DFT results

| Compound | Symmetry | System | Functional | Remark | E_f [eV] |
|---|---|---|---|---|---|
| MgZn2O3 | P21 | neutral interstitial O, pure-element reservoirs, 24-atom supercell | MACE-MPA-0+D3(BJ) (machine-learned potential) | - | 1.43 |
| LaGa2 | P6/mmm | neutral vacant Ga site, in the gallium-rich limit, using a cell of 24 atoms | r2SCAN+D4 | doubtful: it includes the strain energy of another functional's geometry | 2.25 |
| ordered In0.75Ga0.25N | Pm | neutral In-on-Ga antisite defect, pure-element reservoirs, 32-atom supercell | optB88-vdW | doubtful: it includes the strain energy of another functional's geometry | 1.02 |
| HfTi4Se10 | P-3m1 | neutral Se vacancy (site 2 of 5), 45-atom cell, from the pure elements | PET-OMAD-S (machine-learned potential) | doubtful: it includes the strain energy of another functional's geometry | 2.02 |
| ordered In0.5Ga0.5Te | - | neutral vacant Te site (next to 3 Ga) in a sheet, pure-element reservoirs, 36-atom supercell | r2SCAN+SOC | doubtful: it includes the strain energy of another functional's geometry | 3.06 |
| TaMoSe4 | P-6m2 | neutral vacant Mo site, pure-element reservoirs, 24-atom supercell | PET-OMAD-S (machine-learned potential) | doubtful: it includes the strain energy of another functional's geometry | 5.04 |
| InGa3Al2N6 | Cm | neutral vacant N site (next to 2 Al and 2 Ga), pure-element reservoirs, 36-atom supercell | DFT-PBEsol | - | 4.51 |
| Zr4WC5 | R-3m | neutral vacant C site (site 1 of 3), pure-element reservoirs, 30-atom supercell | DFT (r2SCAN) | - | 1.15 |
| theta-aluminum(III) oxide | - | neutral vacant Al site (6-fold site), in the oxygen-rich limit, using a cell of 30 atoms | MACE-MPA-0 (machine-learned potential) | - | 4.66 |
| TiCrC2 | R-3m | neutral vacant Cr site, pure-element reservoirs, 28-atom supercell | revPBE | doubtful: it includes the strain energy of another functional's geometry | 4.41 |
| In5GaN6 | P3m1 | neutral H interstitial, pure-element reservoirs, 36-atom supercell | BLYP | doubtful: it includes the strain energy of another functional's geometry | 0.62 |
| Cu4SbAs | P4mm | neutral Cu vacancy (next to 2 As, 8 Cu and 2 Sb), 24-atom cell, from the pure elements | PET-OMAD-S (machine-learned potential) | - | 0.19 |
| alpha-sodium cobalt oxide | - | neutral vacant O site, pure-element reservoirs, 28-atom supercell | DFT-PBE | doubtful: it includes the strain energy of another functional's geometry | 3.46 |
| ordered In0.75Ga0.25Se0.5S0.5 | P3m1 | neutral vacant S site (next to 3 In), pure-element reservoirs, 32-atom supercell | PBE+D3(BJ) | - | 2.46 |
| RbLuO2 | R-3m | neutral H interstitial, pure-element reservoirs, 28-atom supercell | DFT (r2SCAN) | - | 2.65 |
| 1T''-niobium(IV) telluride | - | neutral vacant Te site (site 2 of 3), in the niobium-rich limit, using a cell of 27 atoms | PET-OMAD-S (machine-learned potential) | - | 1.19 |
| AgCuAl | Imm2 | neutral vacant Cu site, pure-element reservoirs, 27-atom supercell | DFT (r2SCAN) | doubtful: it includes the strain energy of another functional's geometry | 0.36 |
| Sr2CaTa3O9 | P4/mmm | neutral Ta vacancy (site 1 of 2), 30-atom cell, from the pure elements | MACE-MPA-0 (machine-learned potential) | - | 0.56 |
| LiAlH4 | I41/a | neutral Li vacancy, 60-atom cell, from the pure elements | DFT (LDA) | - | 3.55 |
| geversite (platinum diantimonide) | - | neutral N interstitial, in the antimony-rich limit, using a cell of 24 atoms | DFT-PBE | - | 3.46 |
| ordered Ga0.2Al0.8As | Imm2 | neutral vacant As site (next to 2 Al and 2 Ga), pure-element reservoirs, 30-atom supercell | PBE+D4 | doubtful: it includes the strain energy of another functional's geometry | 3.72 |
| CdS | I-4m2 | neutral Cd vacancy, under -0.5% of biaxial strain in the (001) plane, 32-atom cell, S-rich | DFT-PBE | - | 2.78 |
| InGa3N4 | Amm2 | neutral H interstitial, under -0.5% of biaxial strain in the (010) plane ({110} on the underlying cubic axes), 32-atom cell, from the pure elements | DFT-PBE | - | 1.62 |
| Ru6Ga5Al | Pmmm | neutral vacant Ru site (next to 8 Ga), pure-element reservoirs, 24-atom supercell | PET-OMAD-S (machine-learned potential) | - | 0.23 |
| ordered AlAs0.5P0.5 | P-4m2 | neutral vacant P site, pure-element reservoirs, 64-atom supercell | DFT-PBE | doubtful: it includes the strain energy of another functional's geometry | 3.97 |
| LaSbTe | P4/nmm | neutral vacant La site, pure-element reservoirs, 24-atom supercell | AM05 | doubtful: it includes the strain energy of another functional's geometry | 6.04 |
| ζ′-Au5Sn | - | neutral vacant Sn site, in the tin-rich limit, using a cell of 24 atoms | DFT-PBE | doubtful | 1.00 |
| ordered Hf0.75Ti0.25C | R-3m | neutral vacant Hf site (site 1 of 2), pure-element reservoirs, 32-atom supercell | PET-OMat-S (machine-learned potential) | - | 9.13 |
| CSi3 | P-4m2 | neutral vacant Si site (next to 2 C), in the silicon-rich limit, using a cell of 32 atoms | PET-OMAD-S (machine-learned potential) | - | 0.95 |
| Si4C3Ge | P-43m | neutral vacant C site, pure-element reservoirs, 64-atom supercell | AM05 | doubtful: it includes the strain energy of another functional's geometry | -0.54 |
| ordered SnS1.25Se0.75 | R3m | neutral vacant Sn site (next to 3 S and 3 Se), pure-element reservoirs, 24-atom supercell | MACE-MPA-0 (machine-learned potential) | - | 4.70 |
| GaAlO3 | R3c | neutral Ga-on-Al antisite defect, pure-element reservoirs, 40-atom supercell | DFT (LDA) | doubtful: it includes the strain energy of another functional's geometry | 3.21 |